Calculated properties

compound; symmetry; method; result
Cu2Mg2O3; Pm; r2SCAN meta-GGA; "calculated density 5.32 g/cc; energy relative to competing phases 35 meV per atom; cohesion energy 4.70 eV/atom; D(E_F) 0.10 per eV per atom"
InCr₂Nb₃; P6₃/mmc; r2SCAN meta-GGA; magnetic moment 0.00 μ_B/atom
Fe11Ti4O20; C2/c; r²SCAN+U; "calculated density 4.83 g/cc; energy relative to competing phases 14 meV per atom"
Cu5MnRh6O13; P-6m2; r²SCAN+U; "energy gain of the lowest magnetic state found (collinear or noncollinear) over the trial's own order 32.5 meV per magnetic atom; energy lowering due to spin noncollinearity with the structure frozen 23.2 meV per magnetic atom; ∠(S_i, S_j) for the closest spins that are neither parallel nor antiparallel 120 degrees; energy gain of noncollinear order over the lowest collinear state 22.1 meV per magnetic atom; energy gain of noncoplanar order over the lowest coplanar or collinear state 0.0 meV per magnetic atom; magnetisation with non-collinear order allowed 0.00 T"
BaFe2Se4; I422; r2SCAN meta-GGA; V/N 28.1 Å^3/atom
TiSrC; P4/nmm; r2SCAN meta-GGA; V/N 26.2 Å^3/atom
Sc4MgMn; F-43m; r2SCAN meta-GGA; V/N 22.9 Å^3/atom
Ni₆TiSi; P4/mmm; r2SCAN meta-GGA; ΔH_f -0.45 eV/atom